Relaxed structures from a DFT study of an O vacancy near the interface of amorphous SiO2 on β-Ga2O3(-201)

They can include metastable forms and reference structures, such as a clean host or a free molecule. Learned potentials proposed many of the starting structures, and made any amorphous part.

A reaction's end (Ga60HO155Si33, net moment 1 μB), relaxed in r2SCAN:
249
Lattice="10.5862 0 0 0.3246 10.5813 0 0 0 27.0751" pbc="T T T"
Ga 4.081 6.861 0.317
Ga 7.98 0.608 0.375
Ga 10.257 2.898 0.652
Ga 1.746 4.78 0.691
O 9.776 1.113 0.83
O 3.502 5.183 0.845
O 5.812 7.193 0.903
O 8.037 9.412 0.911
O 1.427 3.038 1.106
O 8.942 6.535 1.065
O 2.048 0.341 1.223
Ga 6.364 8.856 1.337
O 10.734 8.888 1.274
O 6.938 1.659 1.419
O 3.021 8.023 1.393
O 4.115 2.396 1.483
O 6.294 4.489 1.462
O 5.127 10.133 1.533
O 9.07 3.868 1.591
O 0.824 5.995 1.69
Ga 4.555 4.108 2.219
Ga 0.149 0.092 2.283
Ga 7.439 3.253 2.321
Ga 6.588 6.119 2.326
Ga 9.024 8.479 2.293
Ga 5.314 1.231 2.352
Ga 2.472 2.114 2.409
Ga 1.468 7.56 2.442
Ga 3.52 9.626 2.429
Ga 9.69 5.474 2.549
O 7.198 8.008 2.985
O 0.785 1.544 3.311
O 1.704 9.331 3.336
O 9.526 10.071 3.275
O 2.978 3.695 3.402
O 5.078 5.695 3.384
O 10.042 7.3 3.425
O 3.484 0.762 3.467
O 5.784 2.89 3.466
O 7.953 5.322 3.458
O 6.368 0.11 3.644
O 8.533 2.291 3.667
O 0.136 4.394 3.741
O 4.54 8.553 3.681
O 2.321 6.548 3.794
Ga 8.034 0.618 4.184
Ga 10.23 2.697 4.211
Ga 1.848 4.831 4.247
Ga 4.048 6.885 4.27
Ga 6.197 9.055 4.271
Ga 1.554 9.441 5.235
Ga 3.425 0.955 5.314
Ga 5.607 3.098 5.277
Ga 7.786 5.241 5.304
Ga 9.949 7.337 5.296
O 5.11 1.423 5.883
O 7.297 3.568 5.877
O 9.477 5.665 5.9
O 1.043 7.788 5.861
O 3.231 9.855 5.853
O 0.067 0.061 6.014
O 6.595 6.438 6.024
O 8.739 8.533 5.994
O 7.902 0.734 6.061
O 2.272 2.166 6.083
O 10.108 2.83 6.082
O 4.452 4.277 6.083
O 1.694 4.933 6.108
O 3.864 7.046 6.112
O 6.03 9.182 6.092
Ga 9.407 10.06 7.042
Ga 6.114 0.381 7.133
Ga 0.717 1.581 7.09
Ga 8.318 2.478 7.084
Ga 2.913 3.688 7.127
Ga 10.526 4.563 7.116
Ga 5.07 5.81 7.108
Ga 2.101 6.685 7.091
Ga 7.218 7.942 7.108
Ga 4.252 8.819 7.124
O 9.521 1.24 8.092
O 3.297 5.434 8.125
O 0.557 6.099 8.134
O 5.468 7.567 8.099
O 2.704 8.219 8.116
O 7.637 9.697 8.086
O 4.876 10.373 8.123
O 6.797 1.895 8.183
O 1.126 3.334 8.164
O 8.973 3.965 8.18
O 10.432 8.975 8.25
O 1.726 0.512 8.324
O 6.121 4.742 8.325
O 8.271 6.838 8.296
O 3.945 2.633 8.382
Ga 9.963 7.301 8.832
Ga 7.8 5.17 8.915
Ga 1.535 9.415 8.858
Ga 3.403 0.965 8.979
Ga 5.62 3.087 8.978
Ga 9.377 1.371 9.935
Ga 0.987 3.452 10.042
Ga 3.154 5.555 9.98
Ga 5.298 7.7 9.96
Ga 7.459 9.847 9.954
O 7.022 8.119 10.41
O 9.184 10.276 10.408
O 4.851 5.996 10.475
O 0.445 1.797 10.588
O 2.668 3.904 10.618
O 9.853 7.341 10.686
O 4.215 8.954 10.678
O 1.349 9.461 10.693
O 6.011 0.394 10.825
O 3.186 1.172 10.793
O 5.646 3.266 10.838
O 7.694 5.226 10.789
O 2.05 6.803 10.754
O 10.387 4.602 10.929
O 8.349 2.312 11.273
Ga 8.018 7.07 11.607
Ga 10.256 9.205 11.608
Ga 0.522 6.209 11.694
Ga 2.723 8.399 11.737
Ga 5.773 4.955 11.806
Ga 1.526 0.725 11.902
Ga 6.464 1.864 11.982
Ga 3.588 2.83 12.016
Ga 8.805 4.162 11.993
Ga 4.701 10.479 11.959
O 8.684 8.683 12.466
O 6.418 6.498 12.631
O 10.421 0.191 12.656
O 2.976 10.029 12.694
O 4.803 1.615 12.795
O 0.754 7.904 12.827
Ga 9.167 1.435 12.944
O 1.973 2.329 12.927
O 4.238 4.45 12.851
O 9.036 5.994 12.94
O 1.463 5.182 13.002
O 3.697 7.312 12.977
O 7.056 3.727 13.174
O 5.737 9.401 13.188
O 7.521 0.777 13.365
O 9.732 3.13 13.354
Ga 3.131 5.725 13.594
Ga 7.515 9.543 13.551
Ga 0.891 3.564 13.73
Ga 5.426 7.658 13.703
Si 8.488 6.622 14.42
Si 0.632 7.928 14.461
O 7.434 7.875 14.532
Si 7.082 3.919 14.83
O 1.734 6.876 15.032
O 9.844 7.289 15.042
O 0.943 9.421 14.963
O 7.918 5.287 15.171
O 0.795 4.21 15.441
O 4.853 7.219 15.371
O 5.594 4.095 15.465
O 9.351 0.508 15.627
O 7.707 2.598 15.56
O 3.182 5.163 15.689
Si 1.548 5.52 15.949
Si 0.575 10.529 16.075
O 1.253 1.225 16.221
O 3.461 2.731 16.29
Si 8.146 1.299 16.413
Si 4.278 4.118 16.374
Si 4.876 8.009 16.737
O 6.906 0.317 16.809
O 3.923 9.348 16.814
O 6.405 8.454 17.109
Si 2.297 2.047 17.18
O 0.917 6.023 17.321
O 0.567 9.705 17.45
O 8.831 1.705 17.821
O 4.566 4.556 17.915
Si 6.792 9.778 17.941
O 4.271 7.118 17.969
O 3.079 1.054 18.157
O 1.638 3.157 18.173
O 7.992 4.091 18.275
Si 3.849 10.105 18.258
Si 0.197 6.322 18.739
O 9.156 6.356 18.747
Si 4.883 5.895 18.813
O 5.409 10.12 18.779
O 6.481 6.151 18.904
Si 1.019 9.289 18.942
O 8.049 9.509 18.94
Si 8.206 2.648 18.97
O 2.62 9.47 19.137
Si 7.892 5.438 19.17
O 0.711 7.743 19.247
O 6.752 2.093 19.5
Si 0.761 3.531 19.514
O 0.713 5.152 19.715
O 10.563 10.143 19.869
H 9.111 2.652 20.117
Si 9 9.799 20.23
O 4.245 5.871 20.301
O 7.908 4.94 20.713
O 8.029 0.447 21.035
Si 6.786 1.47 21.017
O 1.31 3.035 20.953
O 5.409 0.7 21.344
O 9.06 8.552 21.266
O 3.226 10.163 21.739
Si 4.318 5.549 21.906
O 3.448 2.216 22.024
O 7.19 2.664 22.032
Si 7.223 4.285 22.038
O 5.669 4.695 22.136
Si 4.016 0.729 22.16
Si 2.26 3.273 22.243
O 2.969 4.725 22.285
O 0.799 8.698 22.563
Si 9.732 8.608 22.748
Si 2.077 9.682 22.841
O 4.421 6.824 22.906
O 8.158 4.809 23.24
O 1.107 0.502 23.285
O 9.197 7.284 23.519
O 9.195 9.963 23.486
O 1.414 3.018 23.629
O 4.351 0.536 23.729
Si 8.178 6.161 24.136
O 2.973 9.115 24.056
O 6.642 6.588 24.251
Si 0.88 1.665 24.359
Si 5.144 7.165 24.353
O 5.473 8.758 24.547
Si 4.313 9.85 24.648
O 9.888 1.562 24.724
Si 8.941 0.215 24.875
O 8.656 5.793 25.618
O 4.218 6.715 25.584
O 7.635 0.716 25.656
O 1.659 1.397 25.774
O 9.864 9.671 25.899
O 4.039 10.387 26.151
O 10.768 7.22 26.301
O 1.74 9.371 26.341
Si 2.219 0.15 26.67
O 10.682 4.635 26.71
Si 0.314 8.769 26.697
Si 9.742 6.03 26.768

A reaction's end (Ga60HO155Si33, net moment 1 μB), relaxed in r2SCAN:
249
Lattice="10.5862 0 0 0.3246 10.5813 0 0 0 27.0751" pbc="T T T"
Ga 4.111 6.869 0.312
Ga 8.01 0.601 0.386
Ga 10.277 2.901 0.654
Ga 1.771 4.781 0.688
O 9.799 1.116 0.846
O 3.528 5.186 0.824
O 5.839 7.19 0.912
O 8.065 9.403 0.91
O 1.45 3.035 1.095
O 8.976 6.548 1.072
O 2.103 0.339 1.199
Ga 6.391 8.853 1.346
O 10.785 8.888 1.278
O 6.959 1.653 1.421
O 3.048 8.014 1.402
O 4.139 2.395 1.479
O 6.312 4.487 1.468
O 5.149 10.129 1.524
O 9.086 3.869 1.592
O 0.849 5.986 1.702
Ga 4.572 4.107 2.216
Ga 0.167 0.085 2.286
Ga 7.457 3.247 2.324
Ga 6.602 6.116 2.337
Ga 9.051 8.463 2.284
Ga 5.333 1.226 2.351
Ga 2.493 2.106 2.395
Ga 1.492 7.556 2.447
Ga 3.541 9.624 2.425
Ga 9.71 5.468 2.555
O 7.219 8.004 2.991
O 0.808 1.538 3.305
O 1.724 9.331 3.339
O 9.542 10.059 3.272
O 2.991 3.694 3.391
O 5.09 5.69 3.389
O 10.059 7.292 3.43
O 3.502 0.759 3.464
O 5.798 2.882 3.469
O 7.968 5.317 3.463
O 6.383 0.102 3.644
O 8.55 2.28 3.668
O 0.15 4.384 3.746
O 4.557 8.55 3.683
O 2.335 6.545 3.804
Ga 8.05 0.607 4.185
Ga 10.247 2.686 4.213
Ga 1.863 4.825 4.248
Ga 4.062 6.883 4.276
Ga 6.214 9.049 4.278
Ga 1.554 9.43 5.237
Ga 3.425 0.944 5.312
Ga 5.607 3.085 5.278
Ga 7.785 5.23 5.308
Ga 9.947 7.327 5.301
O 5.108 1.411 5.885
O 7.296 3.557 5.879
O 9.475 5.654 5.904
O 1.041 7.778 5.866
O 3.23 9.845 5.855
O 0.062 0.047 6.017
O 6.59 6.424 6.028
O 8.733 8.519 5.999
O 7.9 0.72 6.062
O 2.267 2.15 6.085
O 10.106 2.816 6.085
O 4.447 4.262 6.086
O 1.692 4.92 6.11
O 3.862 7.036 6.117
O 6.027 9.171 6.098
Ga 9.399 10.046 7.048
Ga 6.106 0.366 7.138
Ga 0.711 1.565 7.095
Ga 8.313 2.463 7.086
Ga 2.907 3.673 7.129
Ga 10.52 4.549 7.118
Ga 5.064 5.795 7.112
Ga 2.095 6.671 7.094
Ga 7.209 7.929 7.116
Ga 4.244 8.806 7.13
O 9.509 1.222 8.097
O 3.287 5.417 8.128
O 0.549 6.085 8.139
O 5.457 7.553 8.105
O 2.694 8.204 8.122
O 7.625 9.682 8.093
O 4.867 10.359 8.13
O 6.789 1.881 8.187
O 1.115 3.317 8.167
O 8.964 3.951 8.183
O 1.714 0.492 8.331
O 6.108 4.724 8.33
O 8.257 6.82 8.303
O 10.419 8.957 8.258
O 3.932 2.616 8.388
Ga 9.949 7.283 8.839
Ga 7.787 5.151 8.922
Ga 1.522 9.396 8.869
Ga 3.389 0.948 8.988
Ga 5.608 3.069 8.984
Ga 9.349 1.35 9.941
Ga 0.958 3.429 10.045
Ga 3.131 5.532 9.982
Ga 5.273 7.679 9.967
Ga 7.428 9.832 9.963
O 6.995 8.102 10.418
O 9.153 10.256 10.418
O 4.824 5.976 10.48
O 0.417 1.775 10.592
O 2.637 3.885 10.624
O 9.822 7.312 10.694
O 4.186 8.929 10.688
O 1.319 9.431 10.704
O 5.976 0.382 10.829
O 3.151 1.152 10.801
O 5.615 3.247 10.843
O 7.663 5.203 10.796
O 2.028 6.779 10.763
O 10.36 4.58 10.937
O 8.318 2.298 11.276
Ga 7.983 7.044 11.617
Ga 10.223 9.178 11.616
Ga 0.501 6.184 11.695
Ga 2.697 8.375 11.749
Ga 5.736 4.932 11.815
Ga 1.491 0.704 11.915
Ga 6.423 1.852 12.001
Ga 3.547 2.808 12.024
Ga 8.774 4.141 11.999
Ga 4.667 10.46 11.964
O 8.654 8.654 12.479
O 6.373 6.479 12.639
O 10.384 0.171 12.658
O 2.942 10.007 12.701
O 4.758 1.594 12.804
O 0.696 7.858 12.835
Ga 9.126 1.412 12.94
O 1.932 2.312 12.939
O 4.2 4.428 12.855
O 1.423 5.161 13.021
O 8.965 5.947 12.959
O 3.654 7.289 13.006
O 6.977 3.673 13.197
O 5.704 9.383 13.19
O 7.48 0.756 13.357
O 9.688 3.106 13.363
Ga 3.094 5.695 13.609
Ga 7.484 9.522 13.554
Ga 0.846 3.543 13.747
Ga 5.387 7.646 13.72
Si 8.399 6.572 14.433
Si 0.545 7.878 14.467
O 7.38 7.856 14.54
Si 6.98 3.86 14.855
O 0.838 9.377 14.95
O 1.662 6.865 15.066
O 9.771 7.21 15.056
O 7.773 5.259 15.181
O 4.828 7.248 15.403
O 5.481 3.951 15.512
O 0.727 4.195 15.459
O 9.21 0.375 15.646
O 7.671 2.571 15.582
O 3.129 5.155 15.658
Si 1.488 5.503 15.962
Si 0.446 10.428 16.104
O 1.114 1.126 16.278
O 3.193 2.776 16.41
Si 4.15 4.072 16.402
Si 8.125 1.3 16.469
Si 4.847 8.049 16.761
O 3.878 9.376 16.843
O 6.86 0.427 17.001
O 6.366 8.53 17.149
Si 2.068 1.999 17.282
O 0.914 5.958 17.379
O 0.469 9.542 17.448
O 9.028 1.726 17.741
O 4.434 4.55 17.93
O 4.253 7.139 17.983
Si 6.719 9.825 18.043
O 2.965 1.057 18.217
O 8.234 4.148 18.204
O 1.225 2.945 18.3
Si 3.766 10.114 18.294
Si 10.69 6.289 18.746
O 9.073 6.509 18.697
Si 4.843 5.884 18.792
O 6.45 6.047 18.788
O 5.314 10.143 18.848
Si 8.722 2.773 18.936
Si 0.956 9.199 18.951
Si 7.901 5.456 19.1
O 2.545 9.434 19.143
O 7.942 9.529 19.075
O 0.718 7.65 19.321
O 7.327 2.232 19.631
Si 0.379 3.4 19.636
O 0.364 5.028 19.707
O 10.514 10.098 19.854
O 4.269 5.901 20.302
Si 8.971 9.774 20.307
O 7.906 4.948 20.648
O 1.14 3.038 21.02
Si 6.981 1.566 21.077
O 8.079 0.402 21.203
O 5.488 0.946 21.229
O 9.089 8.517 21.322
O 3.318 10.24 21.67
O 3.404 2.271 21.939
Si 4.328 5.558 21.9
Si 7.263 4.354 22.026
Si 4.097 0.838 22.067
H 9.697 2.275 22.133
O 7.294 2.736 22.144
O 5.689 4.706 22.124
Si 2.211 3.309 22.215
O 2.946 4.755 22.226
O 0.884 8.759 22.511
Si 9.828 8.628 22.77
Si 2.155 9.765 22.769
O 4.448 6.824 22.911
O 1.165 0.577 23.221
O 8.221 4.926 23.184
O 9.299 9.976 23.515
O 4.46 0.606 23.632
O 9.321 7.325 23.589
O 1.458 3.069 23.658
O 3.04 9.215 23.997
Si 8.24 6.228 24.143
O 6.703 6.662 24.238
Si 0.931 1.693 24.348
Si 5.193 7.218 24.334
O 5.524 8.815 24.471
Si 4.392 9.936 24.572
O 9.948 1.58 24.746
Si 9.012 0.227 24.9
O 8.682 5.813 25.626
O 4.28 6.786 25.58
O 7.691 0.714 25.663
O 1.711 1.387 25.752
O 9.944 9.697 25.931
O 4.114 10.444 26.088
O 0.229 7.223 26.312
O 1.828 9.349 26.333
Si 2.291 0.148 26.644
O 10.703 4.641 26.714
Si 0.391 8.771 26.703
Si 9.774 6.043 26.773

A reaction's end (Ga60HO155Si33, net moment 1 μB), relaxed in r2SCAN under constraints:
249
Lattice="10.5862 0 0 0.3246 10.5813 0 0 0 27.0751" pbc="T T T"
Ga 4.117 6.877 0.308
Ga 8.017 0.603 0.389
Ga 10.282 2.903 0.658
Ga 1.775 4.784 0.687
O 3.533 5.19 0.812
O 9.804 1.118 0.85
O 5.846 7.192 0.912
O 8.072 9.403 0.907
O 1.457 3.036 1.091
O 8.976 6.547 1.077
O 2.108 0.335 1.204
Ga 6.397 8.856 1.347
O 10.787 8.888 1.28
O 6.963 1.654 1.424
O 3.057 8.013 1.411
O 4.143 2.396 1.478
O 6.317 4.487 1.466
O 5.154 10.129 1.527
O 9.09 3.87 1.595
O 0.854 5.987 1.703
Ga 4.576 4.109 2.213
Ga 0.171 0.085 2.289
Ga 7.46 3.249 2.327
Ga 6.606 6.117 2.335
Ga 9.055 8.463 2.285
Ga 5.337 1.228 2.353
Ga 2.497 2.107 2.394
Ga 1.497 7.556 2.45
Ga 3.546 9.624 2.431
Ga 9.713 5.469 2.558
O 7.223 8.006 2.992
O 0.812 1.54 3.305
O 1.726 9.331 3.342
O 9.546 10.06 3.274
O 2.994 3.698 3.386
O 5.093 5.692 3.385
O 10.062 7.292 3.432
O 3.506 0.761 3.465
O 5.801 2.884 3.469
O 7.97 5.317 3.464
O 6.387 0.104 3.646
O 8.554 2.281 3.67
O 0.154 4.384 3.747
O 4.562 8.551 3.688
O 2.338 6.546 3.807
Ga 8.054 0.608 4.186
Ga 10.251 2.686 4.214
Ga 1.867 4.825 4.248
Ga 4.066 6.884 4.276
Ga 6.22 9.05 4.28
Ga 1.555 9.43 5.24
Ga 3.426 0.943 5.313
Ga 5.608 3.085 5.278
Ga 7.786 5.23 5.309
Ga 9.949 7.327 5.302
O 5.109 1.411 5.886
O 7.297 3.557 5.88
O 9.477 5.654 5.904
O 1.042 7.778 5.868
O 3.231 9.845 5.856
O 0.062 0.047 6.017
O 6.59 6.424 6.027
O 8.733 8.518 5.999
O 7.901 0.72 6.063
O 2.268 2.15 6.084
O 10.108 2.815 6.085
O 4.448 4.262 6.084
O 1.694 4.919 6.111
O 3.864 7.035 6.118
O 6.029 9.171 6.099
Ga 9.4 10.045 7.049
Ga 6.108 0.366 7.139
Ga 0.712 1.565 7.095
Ga 8.314 2.463 7.087
Ga 2.908 3.672 7.129
Ga 10.521 4.548 7.118
Ga 5.064 5.794 7.112
Ga 2.096 6.671 7.094
Ga 7.21 7.928 7.117
Ga 4.245 8.806 7.13
O 9.51 1.221 8.097
O 3.288 5.416 8.128
O 0.55 6.084 8.139
O 5.458 7.552 8.105
O 2.696 8.203 8.122
O 7.626 9.682 8.094
O 4.868 10.358 8.131
O 6.79 1.88 8.188
O 1.116 3.316 8.167
O 8.965 3.95 8.183
O 1.714 0.491 8.33
O 6.109 4.723 8.329
O 8.258 6.818 8.302
O 10.42 8.956 8.258
O 3.932 2.615 8.387
Ga 9.95 7.281 8.839
Ga 7.787 5.149 8.921
Ga 1.523 9.395 8.868
Ga 3.389 0.947 8.987
Ga 5.609 3.067 8.984
Ga 9.347 1.349 9.94
Ga 0.957 3.428 10.044
Ga 3.13 5.531 9.981
Ga 5.272 7.678 9.967
Ga 7.426 9.831 9.963
O 6.995 8.1 10.418
O 9.152 10.255 10.418
O 4.823 5.974 10.478
O 0.416 1.774 10.591
O 2.635 3.884 10.622
O 9.82 7.31 10.693
O 4.185 8.929 10.687
O 1.318 9.43 10.703
O 5.975 0.381 10.83
O 3.15 1.151 10.8
O 5.613 3.245 10.842
O 7.662 5.201 10.795
O 2.027 6.779 10.761
O 10.359 4.578 10.936
O 8.316 2.296 11.274
Ga 7.981 7.042 11.617
Ga 10.222 9.177 11.615
Ga 0.5 6.183 11.693
Ga 2.696 8.374 11.748
Ga 5.734 4.93 11.813
Ga 1.489 0.702 11.913
Ga 6.421 1.851 12.002
Ga 3.546 2.806 12.022
Ga 8.773 4.139 11.998
Ga 4.666 10.459 11.964
O 8.652 8.652 12.478
O 6.371 6.477 12.637
O 10.382 0.17 12.656
O 2.94 10.006 12.7
O 4.756 1.592 12.804
O 0.692 7.858 12.832
Ga 9.123 1.41 12.937
O 1.93 2.31 12.937
O 4.199 4.426 12.852
O 1.422 5.16 13.018
O 8.961 5.943 12.959
O 3.653 7.288 13.002
O 6.973 3.667 13.198
O 5.702 9.381 13.191
O 7.477 0.753 13.357
O 9.685 3.104 13.361
Ga 3.094 5.693 13.606
Ga 7.482 9.519 13.554
Ga 0.843 3.541 13.742
Ga 5.385 7.642 13.719
Si 8.396 6.567 14.434
Si 0.541 7.88 14.464
O 7.377 7.851 14.539
Si 6.972 3.854 14.856
O 0.83 9.382 14.942
O 1.659 6.868 15.061
O 9.768 7.209 15.054
O 7.765 5.254 15.18
O 4.823 7.236 15.4
O 5.471 3.942 15.512
O 0.719 4.195 15.453
O 7.66 2.565 15.585
O 3.123 5.152 15.649
O 9.197 0.368 15.651
Si 1.483 5.503 15.951
Si 0.436 10.424 16.105
O 1.093 1.128 16.299
O 3.169 2.781 16.418
Si 4.139 4.067 16.4
Si 8.115 1.294 16.474
Si 4.837 8.038 16.758
O 3.868 9.366 16.837
O 6.852 0.421 17.012
O 6.354 8.526 17.143
Si 2.055 1.998 17.299
O 0.909 5.956 17.366
O 0.463 9.519 17.435
O 9.02 1.723 17.744
O 4.425 4.545 17.927
O 4.242 7.131 17.983
Si 6.702 9.815 18.046
O 2.97 1.047 18.208
O 8.233 4.148 18.2
O 1.232 2.94 18.341
Si 3.755 10.102 18.288
Si 10.675 6.286 18.727
O 9.06 6.52 18.668
Si 4.838 5.877 18.789
O 6.444 6.044 18.774
Si 8.71 2.772 18.936
Si 0.944 9.179 18.94
O 5.298 10.13 18.853
Si 7.898 5.462 19.087
O 2.534 9.417 19.133
O 7.908 9.508 19.089
O 0.718 7.632 19.317
O 7.312 2.237 19.628
Si 0.356 3.403 19.659
O 0.331 5.029 19.689
O 10.478 10.056 19.832
H 1.318 0.957 20.297
O 4.277 5.886 20.305
Si 8.945 9.756 20.311
O 7.908 4.969 20.64
Si 6.995 1.579 21.084
O 1.047 3.123 21.103
O 8.087 0.407 21.195
O 5.495 0.979 21.257
O 9.068 8.51 21.339
O 3.339 10.226 21.674
O 3.352 2.267 21.884
Si 4.345 5.55 21.905
Si 7.284 4.364 22.021
Si 4.086 0.857 22.064
O 7.364 2.747 22.136
O 5.702 4.688 22.127
Si 2.194 3.328 22.236
O 2.963 4.756 22.248
O 0.881 8.772 22.502
Si 9.828 8.635 22.776
Si 2.155 9.775 22.763
O 4.469 6.824 22.905
O 1.167 0.594 23.202
O 8.23 4.95 23.179
O 9.298 9.984 23.516
O 4.42 0.652 23.641
O 9.34 7.335 23.61
O 1.487 3.072 23.698
O 3.027 9.232 24.003
Si 8.249 6.242 24.149
O 6.718 6.692 24.244
Si 5.205 7.243 24.323
Si 0.939 1.69 24.353
O 5.524 8.846 24.424
Si 4.384 9.956 24.564
O 9.95 1.591 24.727
Si 9.021 0.237 24.899
O 8.68 5.809 25.63
O 4.294 6.825 25.576
O 7.701 0.719 25.667
O 1.704 1.36 25.757
O 9.972 9.714 25.927
O 4.123 10.439 26.091
O 0.223 7.224 26.314
O 1.847 9.325 26.351
Si 2.298 0.131 26.651
O 10.704 4.642 26.717
Si 0.397 8.77 26.706
Si 9.773 6.042 26.777
